Calculations on In_i near the a-Al2O3/a-InGa3Zn2O8 interface (within amorphous Al2O3, 4.9 Å off interface 2, attached to 5 O in charge state q = +3, to 2 O in charge state q = +1) with HISS (remark: one site in one model; shallow levels aren't counted; includes a wider rearrangement of the stack; the defect moves or rebonds away from this site) yield a stable charge with the Fermi level at the VBM of amorphous InGa3Zn2O8 of 3 e and a stable charge with the Fermi level at the CBM of amorphous InGa3Zn2O8 of 1 e.